Simulation summary

Within r2SCAN+U, Mn4OF6 [P4_2/nmc, tetragonal] is found to have an E_form of -2.77 eV per atom.
CuBS2 [I-42d] was studied in r2SCAN, where its lattice contribution to the thermal conductivity at 300 K, maximized over direction (Boltzmann equation, r2SCAN functional) equals 12.84 W m-1 K-1.